HSE06 predicts that UO2F2 (uranyl difluoride) in R-3m has an n-MOSFET drain-induced barrier lowering of 45 mV/V, a μn along the channel of 0.6 cm2/V·s, an electron–polar-phonon scattering rate in the channel of 99.8 per ps and a subthreshold swing (SS) of the n-channel transistor of 73 mV per decade. HSE06 predicts that CsNdHgSe3 in Cmcm has an n-MOSFET drain-induced barrier lowering of 83 mV/V, a μn along the channel of 55.8 cm2/V·s, an electron–polar-phonon scattering rate in the channel of 131.1 per ps and a subthreshold swing (SS) of the n-channel transistor of 75 mV per decade.